First-principles data

At the r2SCAN+rVV10 level, Ni1 Rb1 Sb2 Zn4 (#123) shows a formation energy from the elements of -0.1 eV per atom.
At the r2SCAN level, B12 Nb5 Pd2 (#71) shows a formation energy from the elements of -0.6 eV per atom.
According to r2SCAN+U, manganese(II) hexafluoroarsenate (Mn(AsF6)2) (#148) has a formation energy from the elements of -2.4 eV per atom.
According to r2SCAN+U, Fe1 K2 Lu3 Na2 O8 (#12) has a formation energy from the elements of -2.7 eV per atom.
According to r2SCAN, La2Pd2CuAl5 (Ibam) has a formation energy from the elements of -0.7 eV per atom.
According to HSE06, H4 Na2 Pt1 (#139) has a formation energy from the elements of -0.4 eV per atom.
According to HSE06, Au1 Cl2 F1 Pb1 (#67) has a formation energy from the elements of -1.2 eV per atom.
At the r2SCAN level, Ag3Fe5O9 (Cm) shows a formation energy from the elements of -1.2 eV per atom.
According to r2SCAN+U, Cr1 Li2 O3 (#2) has a formation energy from the elements of -2.2 eV per atom.
According to r2SCAN, B1 C1 Sc1 (#194) has a formation energy from the elements of -0.7 eV per atom.
According to r2SCAN, Ge2 Rh2 Sr1 (#139) has a formation energy from the elements of -0.9 eV per atom.
At the HSE06 level, Hf2 N2 S1 (#164) shows a formation energy from the elements of -1.9 eV per atom.
According to r2SCAN+rVV10, Ca2ThI6 (P21/m) has a formation energy from the elements of -1.6 eV per atom.
At the HSE06 level, Ge1 Hf3 O7 (#160) shows a formation energy from the elements of -3.0 eV per atom.
According to r2SCAN, Eu1 Se4 Sr1 (#125) has a formation energy from the elements of -1.6 eV per atom.
According to HSEsol, Hf1 I6 Tl2 (#225) has a formation energy from the elements of -0.9 eV per atom.
According to r2SCAN, In1 Na1 Sn1 (#148) has a formation energy from the elements of -0.1 eV per atom.
At the PBE level, SmTl (Cmcm) shows a formation energy from the elements of -0.3 eV per atom.
At the r2SCAN level, B1 Be2 Li3 (#166) (no spin) shows a formation energy from the elements of 0.0 eV per atom.
At the r2SCAN+U level, MnF3 (P6/m) shows a formation energy from the elements of -2.8 eV per atom. As measured, MnF3 (C2/c) has a formation enthalpy of -261 kcal/mol, or -2.83 eV/atom (298.15 K).
According to r2SCAN+rVV10, Cs1 F6 Hg1 Sc1 (#47) has a formation energy from the elements of -3.1 eV per atom.
According to r2SCAN, Bi2 K1 Te3 (#164) has a formation energy from the elements of -0.5 eV per atom.
According to PBE, K2PtP2 (Cmcm) has a formation energy from the elements of -0.3 eV per atom.
At the PBEsol level, Lu5 O12 Re2 (#12) shows a formation energy from the elements of -3.0 eV per atom.